When the Co monomer at an A step (square microfacet) on Pt(111) is calculated with transition-state theory on r²SCAN+rVV10 with PBEsol's prefactor (remark: this method missed its lab check on barriers; the slab's magnetism may be an artefact), the rate constant k(25 °C) per path for terrace hops is 3.4e+09 s⁻¹, the rate constant k(100 °C) per path for terrace hops is 1.3e+10 s⁻¹, the rate constant k(250 °C) per path for terrace hops is 6.4e+10 s⁻¹ and the rate constant k(400 °C) per path for terrace hops is 1.5e+11 s⁻¹.
We ran transition-state theory on RPBE with r²SCAN+rVV10's prefactor on the Cr monomer at an A step (square microfacet) on Ir(111) (remark: the same calculation in r2SCAN+rVV10 missed its lab check on barriers; only a scale, as the barrier is under 3 kT) and found that its rate constant k(400 °C) per path for terrace hops is 1.4e+11 s⁻¹.
When a single Ti adatom at a B step (with a triangular microfacet) of Au(111) is calculated with transition-state theory on PBEsol with r²SCAN+rVV10's prefactor (remark: the same calculation in r2SCAN+rVV10 missed its lab check on barriers; the adatom is metastable, as it's lower once it enters or rearranges the surface), the rate constant k(25 °C) per path for terrace hops is 2.6e+10 s⁻¹ and the rate constant k(100 °C) per path for terrace hops is 6.8e+10 s⁻¹.
When an individual Ni adatom at the Al(111) B-step with triangular microfacets is calculated with transition-state theory on PBEsol with r²SCAN+rVV10's prefactor (remark: the same calculation in r2SCAN+rVV10 missed its lab check on barriers; the adatom is metastable, as it's lower once it enters or rearranges the surface; only a scale, as the barrier is under 3 kT), the rate constant k(400 °C) per path for terrace hops is 2.1e+11 s⁻¹.
We ran transition-state theory on r²SCAN+rVV10 with PBEsol's prefactor on an individual Co adatom at the Ru(0001) B-step with triangular microfacets (remark: this method missed its lab check on barriers; the program warned about an electronic state; the slab's magnetism may be an artefact) and found that its rate constant k(25 °C) per path for terrace hops is 1.1e+09 s⁻¹, its rate constant k(100 °C) per path for terrace hops is 5.6e+09 s⁻¹, its rate constant k(250 °C) per path for terrace hops is 3.5e+10 s⁻¹ and its rate constant k(400 °C) per path for terrace hops is 9.7e+10 s⁻¹.